Calculated properties

## α-quartz GeO$_2$ (0001) surface (space group P3$_2$21), 5.7 Å thick film
r2SCAN meta-GGA results
electron affinity: 5.92 eV

## MgCdCl4, V_Cl^{0} (next to 1 Cd and 2 Mg) in a sheet, 24-atom cell
DFT (PBEsol) results
height between the outermost atoms: 3.064 Å
mean outward shift of the defect site's first shell of neighbours: 0.003 Å
largest shift of a host atom: 0.507 Å

## WNbS$_4$ (space group P-6m2), point defect Cl$_\text{S}$ (next to 3 W), 25% Cl doping, +3% biaxial strain in the (0001) plane
PBE+D3(BJ) results
lattice constant a: 3.324 Å
lattice constant c: 11.93 Å
mean distance from the doped site to its 3 nearest neighbours: 2.574 Å
change in volume per atom: -0.012 %

## InGa2AlP4 (space group Pm)
r2SCAN meta-GGA results
volume: 21.7 Å³/atom

## PbMg (100) surface (space group Pmma), 10.7 Å thick film
PBE+D3(BJ) results
work function: 3.81 eV

## La3Sn (space group Pm-3m), (111) surface, 8.7 Å film
DFT (PBE) results
mean distance to the nearest neighbour: 3.417 Å
distance between the film's outermost nuclei: 5.814 Å
shortest distance between two atoms: 3.349 Å

## cuprite Cu$_2$O (111) surface, 9.9 Å thick film
HSE06 hybrid DFT results
electron affinity: 3.92 eV
observed: Cu2O (cuprite, Pn-3m): electron affinity = 3.3 eV (approximate)

## Al$_2$InN$_3$ (space group P6$_3$mc), point defect V$_\text{Al}^{0}$ (site 1 of 2), simulation box of 36 atoms
DFT (PBE) results
remark: doubtful: the moment doesn't fit the electron count, so bands are partly filled on this k-mesh
calculated widest gap near the Fermi level: 0.935 eV
calculated gap between filled and empty levels: 0.000 eV

## ZnCd$_5$P$_2$As$_2$ (space group Cmmm)
DFT (PBEsol) results
density of states within about 0.4 eV of the Fermi level: 0.091 states/eV per atom

## CdPbSeTe (space group R3m), point defect Te$_\text{Se}^{0}$, simulation box of 28 atoms
r2SCAN meta-GGA results
calculated widest gap near the Fermi level: 0.275 eV
calculated gap between filled and empty levels: 0.275 eV

## chalcopyrite ZnGeP2 (space group I-42d), (110) surface, 3.8 Å film
GLLB-SC results
calculated smallest direct gap: 2.409 eV
observed: bulk ZnGeP2 (I-42d): smallest direct gap = 2.34 eV (300 K, reflectance spectra)

## Au$_2$Ag (010) surface (space group Immm), 10.2 Å thick film
DFT-LDA results
density of states within about 0.2 eV of the Fermi level: 0.271 states/eV per atom